Calculations on an isolated 1.17 nm thick (110) slab of Nb (Im3̄m) (slab of 5 atomic layers, ordered F adlayer (6.4 atoms/nm²) on the top surface, 300 K, transport along [001]) with r2SCAN (remark: not checked against measurements) yield a ballistic conductance per width of 21.4 G₀/nm, a ballistic conductance per cross-sectional area of 1.41 ×10¹⁵ S/m², a ratio to the bulk's ballistic conductance per area of 0.740, a ratio to the bulk's conductivity (at the same constant relaxation time) of 0.612 and a ratio to the clean film's ballistic conductance (along the same crystal direction) of 0.857.